First-principles data

amorphous Ta2O5 with 4.7 OH per nm², bis(ethylcyclopentadienyl)ruthenium adsorbed on a full inhibitor layer of ethanol (bound by EtOH + OH* → C2H5O* + H2O; 4.7 per nm²), less one molecule per cell,, 1.27 nm² cell, gas at 10 Pa / transition-state theory on rev-vdW-DF2//r²SCAN+rVV10 (remark: not checked against measurements; one patch of a glass that a learned potential made; the slab has a lower form; with estimated vibrations) / log10 of the equilibrium fractional coverage of the molecular (non-dissociated) precursor state at 250 °C, ignoring its reactions -8.4
amorphous Si3N4 with 4.3 F and 4.3 NH per nm², band of the N-H stretch of weakly hydrogen-bonded NH bonded to two Si (one mode per cell), 1.2 nm² cell / PBEsol (remark: one small patch, and a learned potential made the glass) / average length of the stretching bonds 1.023 angstrom
gas-phase reaction Ir(MeCp)(cod) → Ir(cyclo[CH2CH2CHCHCH2CHCHCH])(MeCp) + H, cod: 1,5-cyclooctadiene / a collision-limit estimate on ωB97M(2)//PBE0-D3(BJ) with Lindemann falloff (remark: not checked against measurements) / common logarithm of an upper bound to k in s⁻¹ at 300 °C, N₂ bath gas at 100 Pa -18.0
amorphous gallium-zinc oxide (1:2 Ga:Zn), Zn atom (neighbours O at 1.95, 2.04, 2.06 and 2.08 Å; nearest metal Zn at 2.92 Å; 4.07 Å from the defect) at an O vacancy holding one H (charge 0; as H on metal; the missing O was bonded to 4 Zn; nearest metals Zn at 1.7 Å, Zn at 2.0 Å, Zn at 2.3 Å, Zn at 2.7 Å and Zn at 3.2 Å) / r²SCAN (remark: not checked against measurements; a learned potential made the glass; it may ionize in a larger cell; the isotropic part lacks core polarization; this form is never the stable one in HSE06) / A_iso(⁶⁷Zn) 8.1 MHz / ⁶⁷Zn hyperfine tensor eigenvalue closest to zero 4.8 MHz / ⁶⁷Zn hyperfine tensor eigenvalue of second-largest magnitude 8.1 MHz / ⁶⁷Zn hyperfine principal value (largest in magnitude) 11.3 MHz